Mg3AlB8 [P6/mmm] | PBEsol | formation energy: -0.15 eV atom⁻¹
PdCoTi2 [P4/mmm] | r2SCAN+rVV10 | computed bandgap energy: 0.00 eV
Y8Te3Se [Amm2] | MACE-MPA-0 (machine-learned potential) (remark: without LO-TO splitting) | highest Γ-point phonon frequency: 182 cm-1
Gd2C [R-3m], -1% axial strain in the [0001] direction | HSE06 | cell volume per atom: 23.8 A^3/atom
CuCo7Nb3Ti [R3m] | BEEF-vdW | density of states N(E) averaged over approximately E_F ± 0.4 eV: 1.429 states/eV per atom
Bi2S2Se [R3m] | vdW-DF | electron band mass: 0.19 m_0
NbS2 [R-3m], +1.2% biaxial strain in the (0001) plane | GFN1-xTB (tight binding) | computed bandgap energy: 0.00 eV; vs experiment: unstrained NbS2 (phase not stated): band gap = 0 eV (a metal, no gap)
Sn2PtCo2Pd [P3m1] | PBEsol+SOC | magnetization M: 0.32 Bohr magnetons per atom
Zr3Cd2O8 [C2/m] | PBEsol (remark: doubtful) | harmonic average of the effective mass of holes over crystal directions: 1.716 m_0
ScNi4As2 [P42/mnm] | HSE06 | density of states N(E) averaged over approximately E_F ± 0.4 eV: 0.449 states/eV per atom
La8P3NS3 [R-3m] | PET-OMat-S (machine-learned potential) | cell volume per atom: 27.3 A^3/atom
RbPaF6 [Cmme], at 7.5 GPa | LDA | computed bandgap energy: 4.08 eV
Co5Ti [Cm], +0.75% equibiaxial strain in (010) | r2SCAN (remark: doubtful: a reported test of magnetic order or of stability may not show what is said of it) | magnetization M: 1.08 Bohr magnetons per atom
Ni3CuPt6Ru6 [Fmm2] | PBEsol | cell volume per atom: 13.4 A^3/atom
ZnMn [P4/mmm], parallel (FM) spin order | r2SCAN | density of states N(E) averaged over approximately E_F ± 0.4 eV: 0.485 states/eV per atom | spin polarization near E_F: -33.68 % | maximum local spin moment: 3.712 Bohr magnetons; vs experiment: Mn0.50Zn0.50 (alloy, β1, CsCl type, Pm-3m): ordered moment = 3.4 μB (for Mn, canted, total Mn moment, neutron diffraction)
LiF2H [R-3m] | LDA | cell volume per atom: 8.0 A^3/atom
Hg4Mg3Se7 [R3m], R3m ordering, 29% unlike pairs | B3LYP+SOC | computed smallest direct gap: 0.742 eV
Ga3InO6 [Cm] | r2SCAN | lattice constant a: 11.51 Å | b-axis length: 3.179 Å | c-axis length: 6.758 Å | ρ_calc: 5.953 g/cm3 | average distance from each atom to its closest neighbor: 1.881 Å | interaxial angle β in the conventional cell: 108.7 deg
ScSi2 [Cmcm] | PET-MAD-S 1.6 (machine-learned potential) | G_H: 79.66 GPa | Hill-averaged Young's modulus: 184.0 GPa | Voigt-Reuss-Hill Poisson ratio ν_VRH: 0.155 | longitudinal wave velocity of the polycrystalline aggregate: 7.694 km/s | shear sound speed (polycrystalline): 4.917 km/s | Debye temperature from elastic constants: 625.8 K
Pb2YFe3O8 [P4/mmm] | PBEsol (remark: doubtful) | cell volume per atom: 11.7 A^3/atom
Rh2Mn2Ba2As3P [C2], at a pressure of 4.5 GPa | optPBE-vdW | density of states N(E) averaged over approximately E_F ± 0.2 eV: 0.549 states/eV per atom
In6N2P3Sb [Pm], (010) in-plane biaxial strain of +1%, no out-of-plane cell relaxation | r2SCAN | computed bandgap energy: 0.00 eV
YMg2SbO6 [R3] | r2SCAN | formation energy: -2.81 eV atom⁻¹
Hg3STe2 [Imm2], using the Cd3STe2 cell parameters | vdW-DF2 | computed bandgap energy: 0.00 eV